First-principles data

formula; system; method; remark; net s spin on the atom (in its PAW sphere) [electrons]; net p spin on the atom (in its PAW sphere) [electrons]; net d spin on the atom (in its PAW sphere) [electrons]
amorphous InGaZnO4; "Ga atom (neighbours O at 1.86, 1.92, 1.96 and 1.98 Å; nearest metal Zn at 2.71 Å; 1.91 Å from the defect) with the most spin in its sphere at an O vacancy (charge +1; the missing O was bonded to 1 In, 1 Ga and 2 Zn; nearest metals Zn at 1.6 Å, Ga at 1.9 Å, Zn at 2.3 Å, In at 3.0 Å and Ga at 3.2 Å)"; LAK on r²SCAN geometries; "a learned potential made the glass; the structure isn't a minimum in HSE06; this form is never the stable one in HSE06"; 0.061; 0.080; 0.013